First-principles data

HBr adsorbed on Ru(0001), with a quarter layer of O in hcp hollows (2×2), coverage 0.99 per nm², intact; vdW-DF2 (remark: at best metastable, as a reacted form is lower in r2SCAN+rVV10); shortest Br-Ru bond length between adsorbate and surface: 2.91 Å